Calculated properties

GaInP2 (space group P4/mmm) by PBE (remark: doubtful) -> mean Fermi speed 6.412 10⁵ m/s
hcp Pb (space group P63/mmc) by r2SCAN (remark: doubtful) -> mean Fermi speed 10.81 10⁵ m/s, energy relative to fcc 18.49 meV atom⁻¹
hcp Re, -2.4% (0001) biaxial strain by revPBE (remark: doubtful) -> mean Fermi speed 5.928 10⁵ m/s
CuCd (space group P4/mmm), on the lattice of PdCd by MS2 (remark: doubtful) -> mean Fermi speed 13.66 10⁵ m/s
WMoC2 (space group P-3m1) by PBEsol (remark: doubtful) -> mean Fermi speed 3.608 10⁵ m/s
B2 AlCo (space group Pm-3m), [001] axis strained uniaxially by +1% by LDA (remark: doubtful) -> mean Fermi speed 2.950 10⁵ m/s
PdTe (space group P63/mmc), on the lattice of ScTe by PBE (remark: doubtful) -> mean Fermi speed 4.317 10⁵ m/s
tetragonal TiH2 by r²SCAN+rVV10 (remark: doubtful) -> mean Fermi speed 2.757 10⁵ m/s
Ag by PBEsol+SOC -> mean Fermi speed 14.12 10⁵ m/s
SiPt (space group Pmma) by PBE (remark: doubtful) -> mean Fermi speed 6.313 10⁵ m/s
hexagonal close-packed Ti, under an applied pressure of 12 GPa by PBE (remark: doubtful) -> mean Fermi speed 2.755 10⁵ m/s
rock-salt LaSb by LDA -> mean Fermi speed 5.130 10⁵ m/s
CuPt (space group P-6m2) by PBEsol+SOC -> mean Fermi speed 6.421 10⁵ m/s
Al2CuAu (space group P3m1) by optB88-vdW -> mean Fermi speed 8.662 10⁵ m/s
GaInNAs (space group R3m) by LAK (remark: doubtful) -> mean Fermi speed 3.524 10⁵ m/s
nickeline (NiAs) by LDA (remark: doubtful) -> mean Fermi speed 5.533 10⁵ m/s
L12 PdAu3 by PBE -> mean Fermi speed 9.190 10⁵ m/s
B2 CuPd, +2.4% (001) biaxial strain by r2SCAN -> mean Fermi speed 4.085 10⁵ m/s, direction-averaged Drude plasma frequency 5.809 eV, intraband plasma energy for polarisation parallel to the basal plane 5.672 eV, ħω_p,c 6.075 eV, ⟨ρλ⟩ (orientational average) 10.51 10⁻¹⁶ Ω m², basal-plane resistivity scaling figure of merit (ρ0λ) 10.84 10⁻¹⁶ Ω m²
AuCu3-type YIn3 (space group Pm-3m), at 4 GPa by PBE (remark: doubtful) -> mean Fermi speed 7.135 10⁵ m/s
L10 CuAu by r2SCAN (remark: doubtful) -> mean Fermi speed 10.61 10⁵ m/s
AlAg (space group P-3m1) by PBE -> mean Fermi speed 9.006 10⁵ m/s
beta′-ZnAu by WC (remark: doubtful) -> mean Fermi speed 15.46 10⁵ m/s
NbC (space group P63/mmc) by PBEsol (remark: doubtful) -> mean Fermi speed 4.271 10⁵ m/s
Hf2CO (space group R3m) by PBEsol (remark: doubtful) -> mean Fermi speed 3.921 10⁵ m/s
PbSn2 (space group Fm-3m), on the lattice of PtSn2 by PBE+SOC -> mean Fermi speed 11.59 10⁵ m/s
TiCuAl2 (space group P3m1) by PBEsol (remark: doubtful) -> mean Fermi speed 2.649 10⁵ m/s
Al2CuIr (space group P4/mmm) by r2SCAN (remark: doubtful) -> mean Fermi speed 7.120 10⁵ m/s
hcp Mg (space group P63/mmc) by PBE (remark: doubtful) -> mean Fermi speed 9.482 10⁵ m/s
ScGe (space group Cmcm) by PW91 (remark: doubtful) -> mean Fermi speed 4.416 10⁵ m/s
hcp La (space group P63/mmc), -1.5% biaxial strain in the (10-10) plane by PBEsol (remark: doubtful) -> mean Fermi speed 3.421 10⁵ m/s
RhIn3 (space group Pm-3m) by PBE -> mean Fermi speed 4.779 10⁵ m/s
AgMo3 (space group P4/mmm) by r2SCAN -> mean Fermi speed 3.565 10⁵ m/s, G_VRH 68.22 GPa, Hill Young's modulus EH 182.1 GPa, elastic stiffness coefficient c11 229.2 GPa, elastic stiffness coefficient c12 161.1 GPa, elastic stiffness coefficient c13 156.1 GPa